HSE06 on r2SCAN geometries run on excess Cd atom in non-crystalline InGaZnO₄, Fermi level in the centre of the gap (remark: not checked against measurements; a learned potential made the glass) finished: energetically favoured charge state = 2 e
r²SCAN run on excess Sn atom in non-crystalline SiO₂, Fermi level in the centre of the gap (remark: not checked against measurements; a learned potential made the glass) finished: energetically favoured charge state = 1 e
DD-PBE0 on r2SCAN geometries run on potassium interstitial in methylated silica glass (SiCOH) with two methyls per three silicon atoms, Fermi level in the centre of the gap (remark: not checked against measurements; the glass is a bond-switching model) finished: energetically favoured charge state = 1 e
r²SCAN run on an extra Na atom in amorphous MgAl2O4, Fermi level at mid-gap (remark: not checked against measurements; a learned potential made the glass) finished: energetically favoured charge state = 1 e
r²SCAN run on an extra Li atom in amorphous Zr2Al2O7, Fermi level at mid-gap (remark: not checked against measurements; a learned potential made the glass) finished: energetically favoured charge state = 1 e
r2SCAN+rVV10 on r2SCAN geometries run on single K interstitial in amorphous SiO₂ containing one OH group for every six Si atoms, Fermi level in the centre of the gap (remark: not checked against measurements; the glass is a bond-switching model) finished: energetically favoured charge state = 1 e
r2SCAN+rVV10 on r2SCAN geometries run on an extra La atom in amorphous Si2N2O, Fermi level at mid-gap (remark: not checked against measurements; a learned potential made the glass; the guest binds to a flaw of the glass in some cells) finished: energetically favoured charge state = 1 e
PBEsol on r2SCAN geometries run on an extra Ru atom in hydrogenated amorphous carbon (a-C:H) with 36% H, Fermi level at mid-gap (remark: not checked against measurements; the glass is a bond-switching model) finished: energetically favoured charge state = 0.00 e
PBEsol on r2SCAN geometries run on extra Sn atom in amorphous sp²-bonded BN, Fermi level in the centre of the gap (remark: not checked against measurements; the glass is a bond-switching model; no lower charge was tried; the guest binds to a flaw of the glass in some cells; an electronic state is unsure; charge or spin leaves the guest in some cells) finished: energetically favoured charge state = 0.00 e
PBEsol on r2SCAN geometries run on Mo interstitial in a-SiOCN with 11% H, Fermi level in the centre of the gap (remark: not checked against measurements; the glass is a bond-switching model; no lower charge was tried) finished: energetically favoured charge state = 0.00 e
HSE06 on r2SCAN geometries run on cubic Si in Fd3̄m, No. 227, substitutional Sb on the Si site at the 90° Shockley partial dislocation, Burgers vector 1/6⟨112⟩, line along ⟨110⟩, glide plane (111), core structure: glide set, with the single-period reconstruction, one defect per 15.4 Å of line (remark: not checked against measurements) finished: most stable charge state at the dislocation core with the Fermi level at mid-gap = 1 e, thermodynamically stable defect charge state in bulk, midgap Fermi level = 1 e, charge transition level ε(+1/0) at the dislocation core, relative to the bulk VBM = 0.84 eV, charge transition level ε(0/-1) at the dislocation core, relative to the bulk VBM = 0.91 eV
r²SCAN run on an extra In atom in borosilicate glass with four B to 15 Si, Fermi level at mid-gap (remark: not checked against measurements; the glass is a bond-switching model) finished: energetically favoured charge state = 1 e
HSE06 on r2SCAN geometries run on excess Ru atom in non-crystalline AlN, Fermi level in the centre of the gap (remark: not checked against measurements; a learned potential made the glass) finished: energetically favoured charge state = 0.00 e
r2SCAN+rVV10 on r2SCAN geometries run on excess Na atom in non-crystalline InGaZnO₄, Fermi level in the centre of the gap (remark: not checked against measurements; a learned potential made the glass) finished: energetically favoured charge state = 1 e
r²SCAN run on excess Mg atom in non-crystalline LaAlO₃, Fermi level in the centre of the gap (remark: not checked against measurements; a learned potential made the glass) finished: energetically favoured charge state = 2 e
r²SCAN run on Ga interstitial in a-SiBCN with 8% H, Fermi level in the centre of the gap (remark: not checked against measurements; the glass is a bond-switching model; the guest binds to a flaw of the glass in some cells) finished: energetically favoured charge state = 1 e
r²SCAN run on excess Li atom in non-crystalline SrTiO₃, Fermi level in the centre of the gap (remark: not checked against measurements; a learned potential made the glass) finished: energetically favoured charge state = 1 e
PBEsol on r2SCAN geometries run on interstitial Ca atom in a-SiOₓ (x = 1.5), Fermi level in the centre of the gap (remark: not checked against measurements; the glass is a bond-switching model) finished: energetically favoured charge state = 1 e
r2SCAN+rVV10 on r2SCAN geometries run on an extra Ru atom in borosilicate glass with four B to 15 Si, Fermi level at mid-gap (remark: not checked against measurements; the glass is a bond-switching model) finished: energetically favoured charge state = 1 e
DD-PBE0 on r2SCAN geometries run on excess Mo atom in non-crystalline Ta₂O₅, Fermi level in the centre of the gap (remark: not checked against measurements; a learned potential made the glass) finished: energetically favoured charge state = 5 e
PBEsol on r2SCAN geometries run on excess Ru atom in non-crystalline HfO₂, Fermi level in the centre of the gap (remark: not checked against measurements; a learned potential made the glass) finished: energetically favoured charge state = 2 e
PBEsol on r2SCAN geometries run on interstitial In atom in a-SiOₓ (x = 1.5), Fermi level in the centre of the gap (remark: not checked against measurements; the glass is a bond-switching model) finished: energetically favoured charge state = 1 e
r²SCAN run on an extra Pb atom in fluorosilicate glass (SiOF) with 7% F, Fermi level at mid-gap (remark: not checked against measurements; the glass is a bond-switching model) finished: energetically favoured charge state = 1 e
PBEsol on r2SCAN geometries run on an extra Tl atom in hydrogenated amorphous silicon nitride (SiN:H) with 20% H, Fermi level at mid-gap (remark: not checked against measurements; the glass is a bond-switching model; the guest binds to a flaw of the glass in some cells) finished: energetically favoured charge state = 1 e
DD-PBE0 on r2SCAN geometries run on interstitial Bi atom in organosilicate glass (SiCOH) with CH3:Si = 1:1, Fermi level in the centre of the gap (remark: not checked against measurements; the glass is a bond-switching model) finished: energetically favoured charge state = 0.00 e
PBEsol on r2SCAN geometries run on an extra Na atom in hydrogenated amorphous silicon carbide (SiC:H) with 42% H, Fermi level at mid-gap (remark: not checked against measurements; the glass is a bond-switching model) finished: energetically favoured charge state = 1 e
DD-PBE0 on r2SCAN geometries run on molybdenum interstitial in methylated silica glass (SiCOH) with two methyls per three silicon atoms, Fermi level in the centre of the gap (remark: not checked against measurements; the glass is a bond-switching model; a higher charge may be more stable) finished: energetically favoured charge state = 1 e
PBEsol on r2SCAN geometries run on excess Li atom in non-crystalline AlN, Fermi level in the centre of the gap (remark: not checked against measurements; a learned potential made the glass) finished: energetically favoured charge state = 1 e
HSE06 on r2SCAN geometries run on an extra Mo atom in organosilicate glass (SiCOH) with one methyl group to each Si, Fermi level at mid-gap (remark: not checked against measurements; the glass is a bond-switching model; a higher charge may be more stable) finished: energetically favoured charge state = 1 e
HSE06 on r2SCAN geometries run on hexagonal C1 Si1 in P6₃mc, No. 186, Ni interstitial at the C-core 30° basal Shockley partial dislocation, 4H polytype, Burgers vector 1/3⟨1-100⟩, line along ⟨11-20⟩, glide plane (0001), core structure: glide set, with its core atoms paired along the line, one defect per 12.3 Å of line (remark: not checked against measurements) finished: most stable charge state at the dislocation core with the Fermi level at mid-gap = 0.00 e, thermodynamically stable defect charge state in bulk, midgap Fermi level = 0.00 e, charge transition level ε(+1/0) at the dislocation core, relative to the bulk VBM = 0.50 eV, charge transition level ε(0/-1) at the dislocation core, relative to the bulk VBM = 2.27 eV, charge transition level ε(-1/-2) at the dislocation core, relative to the bulk VBM = 2.32 eV, Fermi level above the bulk VBM at which the defect in the bulk changes between charge states +2 and +1 = 0.38 eV
HSE06 on r2SCAN geometries run on hexagonal Ga1 N1 in P6₃mc, No. 186, gallium vacancy at the mixed (a+c) threading dislocation, 1/3⟨11-23⟩(11̄00) slip system, dislocation line along [0001], lowest-energy core configuration found, 1 defect per 10.4 Å of dislocation length (remark: not checked against measurements; a neighbour fills the vacancy at the core or in the bulk) finished: most stable charge state at the dislocation core with the Fermi level at mid-gap = 1 e, thermodynamically stable defect charge state in bulk, midgap Fermi level = -1 e, charge transition level ε(+1/-1) at the dislocation core, relative to the bulk VBM = 1.81 eV, Fermi level above the bulk VBM at which the defect in the bulk changes between charge states +1 and 0 = 0.71 eV, Fermi level above the bulk VBM at which the defect in the bulk changes between charge states 0 and -1 = 1.47 eV, Fermi level above the bulk VBM at which the defect in the bulk changes between charge states -1 and -2 = 1.78 eV
HSE06 on r2SCAN geometries run on excess Al atom in non-crystalline Nb₂O₅, Fermi level in the centre of the gap (remark: not checked against measurements; a learned potential made the glass) finished: energetically favoured charge state = 3 e